the reaction cyclo[C(CC)CCHCHCH]* → cyclo[CCCHCHCH]* + C2* on Al/Ir-terminated IrAl(110) was studied in harmonic transition-state theory on r²SCAN+rVV10//rev-vdW-DF2 (remark: the same calculation in rev-vdW-DF2 missed its lab check on barriers; a much lower path may exist), where its log₁₀ of the forward rate constant kf (s⁻¹) at 200 °C equals -5.0, its log₁₀ of the forward rate constant kf (s⁻¹) at 300 °C equals -1.8, its log₁₀ of the forward rate constant kf (s⁻¹) at 400 °C equals 0.5 and its log10(k_rev/s⁻¹) at 300 °C, per site at unit coverages equals -0.4.
Dissolved La in TiAl3 (I4/mmm) (rich limits set by the pure elements or spontaneous vacancies, ignoring other compounds) was studied in RPBE on r²SCAN geometries (remark: the same calculation in r2SCAN missed its lab check), where its equilibrium activation energy Q for diffusion via Al vacancies in the Ti-rich limit, measured from its lowest-energy site equals 2.51 eV and its equilibrium activation energy for diffusion by the Al vacancy mechanism, relative to its most stable site (Al-rich limit) equals 4.48 eV.